Calculated properties

1. PbSnTe4 [P3m1], compare: mixture: PBEsol against the same mixture energy above the competing phase assemblage at the GGA-PBEsol level 101 meV per atom
2. tetragonal GaAgS2: HSE06 enthalpy of formation -0.6 eV atom⁻¹; vs measured: formation enthalpy -302.8 kJ/mol (298 K, EMF)
3. NbTlO3 [No. 99]: vdW-DF-cx density 8.34 g/cm³, energy above the lowest-energy combination of other phases 39 meV per atom
4. MgRb2SiO4 [No. 82]: HSE06 computed smallest direct gap 5.63 eV
5. CdSnTeO6 [R3]: r2SCAN CBM effective mass 0.31 m_e
6. Ti3LiO3 [No. 221], spin polarisation off: r2SCAN enthalpy of formation -2.5 eV atom⁻¹
7. CuRaSeF [No. 129]: r²SCAN+rVV10 density 7.54 g/cm³, energy above the lowest-energy combination of other phases -18 meV per atom, cohesive energy 4.54 eV atom⁻¹
8. HAsO2 [P21]: r²SCAN+D4 enthalpy of formation -1.2 eV atom⁻¹